First-principles data

r2SCAN+rVV10 predicts that the (010) surface of Ag2TeS3 (Cc) has a surface energy of 0.46 J/m2.
r²SCAN gives the (312) facet of BeCo2 (I4/mcm) a surface energy of 2.62 J/m2.